DFT results

ordered In$_{0.5}$Ga$_{0.375}$Al$_{0.125}$As (P$\bar{4}$m2), uniaxially strained by -1.5% along [110] / DFT (r2SCAN) / cell volume per atom: 25 Å³/atom
LiAgCrO$_4$ (I$\bar{4}$), +3.6% [001] uniaxial strain, lateral dimensions fixed / DFT (LDA) / computed electronic band gap: 1.6 eV
Fe4PtNi5 (C2/m) / BEEF-vdW / net magnetization: 1.4 μB/atom
mu-Ta$_6$Ni$_7$ / DFT (r2SCAN) / electronic density of states near the Fermi level (within about 0.4 eV): 0.969 states/eV per atom / VRH shear modulus G: 107.9 GPa / E$_{VRH}$: 280.6 GPa / C11: 393.3 GPa / C12: 170.3 GPa / C13: 142.0 GPa
CsUTiTe$_5$ (Pmma), +2.4% (001) biaxial strain / DFT (r2SCAN) / cell volume per atom: 36 Å³/atom
WPt$_5$ (P4/mmm), external pressure of 5 GPa / DFT (PBEsol) / computed electronic band gap: 0.0 eV
Ba$_4$AsS$_3$ (Pm$\bar{3}$m) / PET-MAD-S 1.6 (machine-learned potential) / heat of formation: -2.1 eV atom⁻¹
Ba$_2$PbTe$_3$ (P$\bar{3}$m1), +2% biaxial strain in (0001), no Poisson relaxation / DFT (LDA) / computed minimum direct band gap: 1.428 eV
CsNa$_2$AgO$_2$ (I4/mmm) / MACE-MPA-0 (machine-learned potential) / heat of formation: -1.1 eV atom⁻¹
BaPdIrSi$_2$ (I$\bar{4}$m2) / PET-OMat-S (machine-learned potential) / C44: 39.67 GPa / Poisson's ratio from the Hill-averaged bulk and shear moduli: 0.283 / longitudinal wave speed c$_L$ in a polycrystal: 3.599 km s⁻¹ / transverse acoustic velocity v$_T$ in polycrystalline form: 1.979 km s⁻¹ / Debye temperature from elastic wave velocities: 236.8 K
Pt$_4$Te (P$\bar{4}$2$_1$c) / hybrid DFT (HSE06) / computed electronic band gap: 0.0 eV
CuBiTe$_3$ (Cmc2$_1$) / MACE-MPA-0 (machine-learned potential) / softest optical mode frequency at q = 0 (negative if unstable): 17.23 1/cm